r2SCAN+rVV10 run on TiN (001)/ZrC (001) (rock salt type) finished: ideal work of separation (W_sep) = 1.41 J/m2, work of adhesion (limited to the metal's work of cohesion) = 1.41 J/m2, Young–Dupré contact angle = 102 deg, interface spacing = 2.50 Å
r2SCAN+rVV10 run on Pnnm NiSb2(010) on Fm-3m ScSe(100) finished: separation work = 1.19 J/m2, shortest interatomic distance across the interface = 2.87 Å, work function difference (NiSb2 minus ScSe) = 1.65 eV
r2SCAN+rVV10 run on hexagonal Ti2AlC (0001)/hexagonal Zr (10-10) junction finished: separation work = 3.75 J/m2, shortest interatomic distance across the interface = 2.77 Å, work function difference (Ti2AlC minus Zr) = 0.939 eV
r2SCAN+rVV10 run on orthorhombic RuB2 (110)/CaFe2O4-type SrY2O4 (001) junction (remark: this method failed a lab check: work of separation) finished: separation work = 1.95 J/m2
r2SCAN+rVV10 run on rhombohedral Cs2O (0001)/trigonal CaZn2As2 (0001) junction finished: separation work = 0.398 J/m2, shortest interatomic distance across the interface = 3.98 Å, potential step due to the interface dipole = -1.80 eV
r2SCAN+rVV10 run on TiSi2 (021) (Cmcm)/post-perovskite CaPtO3 (110) junction (remark: this method failed a lab check: work of separation) finished: separation work = 4.08 J/m2
r2SCAN+rVV10 run on C15 PrMg2 (111)/bcc W (100) junction, lattice match 3 finished: separation work = 3.27 J/m2, shortest interatomic distance across the interface = 2.82 Å, work function difference (PrMg2 minus W) = -1.20 eV
r2SCAN+rVV10 run on kagome CoSn (10-10)/palmierite-type Ba3V2O8 (0001) junction, lattice match 2 (remark: this method failed a lab check: work of separation) finished: separation work = 0.644 J/m2